Calculations on Pt incorporated on the In sublattice in rhombohedral GaInZnO₄ [#160] (ordered model, charge +1, no free-carrier scattering, 1e20 defects/cm³, averaged over directions) with PBEsol (partly with r2SCAN force constants) + T-matrix and Boltzmann transport (remark: the same calculation in r2SCAN missed its lab check on dopants that give free carriers; the defect's scattering is probably a little low; the real, disordered material conducts heat much less well; probably a little high, from the phonon mesh) yield a reduction in lattice thermal conductivity at 300 K of 8.9 % and an extra thermal resistivity at T = 300 K of 4.2 m K/kW.
Calculations on F at the Ir(111)/TiN(001) coincidence interface (substituting on the most compressed Ir site, one solute atom per 1.02 nm², matched at 16:11 surface cells, rotated by 4.3°, TiN strained by 3.6% and 0.3%) with r2SCAN (remark: not checked against measurements; an idealized interface, with no sites tried inside the TiN; the solute relaxes over 1 Å off that site) yield a ΔE_seg (bulk Ir substitutional reference, negative = exothermic segregation) of -0.71 eV.
With HSE06 on r2SCAN+rVV10 geometries, we obtain for a free-standing (010) film of 4 cation layers cut from polar orthorhombic (Pca21) HfO2 (polar axis c, with 2 × (O replaced by 2 F) on each face per 26 Å² cell) (remark: not checked against measurements; it may have no barrier to the lower form; only metastable; the k-mesh can miss a band edge) an ionisation energy on the higher-vacuum-level side of 10.88 eV, an ionisation potential referenced to the lower of the two faces' vacuum levels of 8.42 eV, an E_EA on the high-vacuum-level side of the film of 4.97 eV, an electron affinity χ at the face with the lower vacuum level of 2.51 eV and a computed band gap E_g (counting any surface states) of 5.90 eV.
With r2SCAN, we obtain for polar orthorhombic (Pca21) Hf0.75Zr0.25O2 with uncompensated vacancies on 1.56% of the O sites (stress-free, one quasi-random Hf24Zr8O63 cell, single domain, axis 1 the long one and 3 along the polarization as counted from fluorite) (remark: not checked against measurements) a piezoelectric coefficient e33 of -1.47 C/m2, a piezoelectric coefficient e31 of -1.75 C/m2, a piezoelectric coefficient e32 of -1.53 C/m2, a piezoelectric coefficient e15 of -0.27 C/m2 and a piezoelectric coefficient e24 of 0.65 C/m2.
Calculations on the gas-phase reaction CoCl2 → CoCl + Cl with a collision-limit estimate on CCSD(T)//PBE0-D3(BJ) with Lindemann falloff (remark: not checked against measurements; a large T1 diagnostic) yield a log₁₀ k_ub (s⁻¹), upper bound at T = 300 °C and p(N₂) = 100 Pa of -27.5.
With PBEsol, we obtain for monoclinic PdCaSi [#14] (r2SCAN structure, axes b < a < c) a constant-mean-free-path ρλ (harmonic mean over the three principal axes) of 25.6 ×10⁻¹⁶ Ω m².
Calculations on the etch step *NH + HCl(g) → Cl (on 1 H) + *NH-H (HCl splitting its H-Cl bond) on AlN(10-10) with each surface Al terminated by one F and each surface N by one H (0.93 nm² cell) with r2SCAN+rVV10 yield a computed gap between the highest occupied and lowest unoccupied levels of the thin slab before reaction, including surface states of 5.27 eV.
Calculations on Pd in solid solution in cubic AlRu [#221] (rich limits set by the pure elements or spontaneous vacancies, ignoring other compounds) with r2SCAN (remark: this method missed its lab check; this route is in doubt) yield an equilibrium activation energy for diffusion by the Al vacancy mechanism, relative to its most stable site (Ru-rich limit) of 7.13 eV and a Q (V_Al mechanism, equilibrium, Al-rich, from the most stable site) of 11.40 eV.